Formula & Case & Theory & Remark & Change in work function on coating [eV] \\
\hline
bare Cu(111) substrate & ordered monolayer of the carboxylic acid C19H38O2 (R-COOH → RCOO* + ½ H2, R = octadecyl), 4.55 molecules/nm², 1 per cell & BEEF-vdW on rev-vdW-DF2 geometries & this kind of calculation missed its lab check; such changes were mostly too negative & -0.96 \\